Task: estimate the r2SCAN result for AgCuF<sub>6</sub>Pd (space group #102).
Answer: net magnetic moment μ 0.00 Bohr magnetons per atom

Task: estimate the r2SCAN shifted to the HSE06 gap result for NbO<sub>6</sub>ScSn (space group #102).
Answer: RI (long-wavelength limit) 2.11, clamped-ion dielectric permittivity ε(∞) 4.45, refractive index at 589 nm 2.17, optical birefringence (λ → ∞) 0.115, birefringence at 589 nm 0.120 and ν<sub>d</sub> 28

Q: What does r2SCAN+rVV10 give for Ag<sub>6</sub>Cl<sub>12</sub>Pa (space group #148)?
A: The per-atom electron population of the occupied Ag(4d) states is 9.8, the occupied Ag 4d band center relative to the Fermi level is -2.17 eV, the per-atom electron population of the occupied Pa(6d) states is 2.5, the per-atom electron population of the occupied Pa(5f) states is 1.6, the occupied Pa 5f band center relative to the Fermi level is -2.69 eV and the per-atom electron population of the occupied Cl(3p) states is 5.4.

Q: What does r2SCAN give for Y2RuPt3Al4 (space group P-4m2)?
A: The CIELAB lightness is 79, the redness (a*) is 1, the color parameter b* is 1 and the C*<sub>ab</sub> is 1.

Task: estimate the HSE06 result for La<sub>3</sub>O<sub>7</sub>Pu (space group #63).
Answer: computed band gap E<sub>g</sub> 2.96 eV

Q: What does r2SCAN shifted to the HSE06 gap give for Li<sub>3</sub>Se<sub>6</sub>UY<sub>2</sub> (space group #12)?
A: The RI at 589 nm (along a) is 2.17, the refractive index at 589 nm for light polarized along b is 2.19 and the refractive index n for 589 nm light polarised normal to (001) is 2.38.

Q: What does r2SCAN give for CoSn (space group #194)?
A: The DOS at the Fermi level (SOC included) is 0.51 per eV per atom.

Task: estimate the r2SCAN+rVV10 result for Cs2S5 (space group P212121).
Answer: elastic stiffness constant C<sub>44</sub> 4.0 GPa, elastic stiffness constant C<sub>55</sub> 4.7 GPa and elastic stiffness constant C<sub>66</sub> 7.3 GPa

Q: What does r2SCAN give for Co2ZnIn5 (space group P42/m)?
A: The plasma frequency is 1.88 eV, the RMS Fermi velocity is 5.54 ×10⁵ m/s, the λ × ρ<sub>0</sub> is 81.6 ×10⁻¹⁶ Ω m², the ħω_p,min is 1.85 eV, the largest principal plasma frequency is 1.90 eV and the ρλ along the most favorable axis is 78.8 ×10⁻¹⁶ Ω m².

Q: What does r2SCAN give for NbSc<sub>2</sub> (space group #12)?
A: The absorption cross section per particle volume (C<sub>abs</sub>/V) for a small sphere immersed in water, 400 to 700 nm is 13 μm²/μm³ and the absorption cross section per particle volume (C<sub>abs</sub>/V) for a small sphere immersed in water, 700 to 1350 nm is 3.8 μm²/μm³.

Task: estimate the r2SCAN+rVV10 shifted to the HSE06 gap result for C<sub>4</sub>HF<sub>3</sub>N<sub>2</sub>O (space group #14).
Answer: energy at which direct absorption first reaches 1 per micrometre 4.18 eV, computed onset energy in excess of the band gap E<sub>g</sub> 0.00 eV, energy at which direct absorption first reaches 10 per micrometre 4.19 eV, direct optical absorption coefficient α at λ = 589 nm 0.00 per μm and maximum theoretical PV efficiency for a 0.5-micrometer-thick absorber (direct absorption only) 0.0 %

Q: What does r2SCAN+rVV10 give for C<sub>14</sub>H<sub>14</sub>Cl<sub>2</sub>N<sub>4</sub>O<sub>4</sub> (space group #14)?
A: The per-atom electron population of the occupied N(2p) states is 3.9, the normalized first moment of the occupied N 2p projected density of states about the VBM is -5.07 eV, the per-atom electron population of the occupied Cl(3p) states is 5.1 and the normalized first moment of the occupied Cl 3p projected density of states about the VBM is -3.63 eV.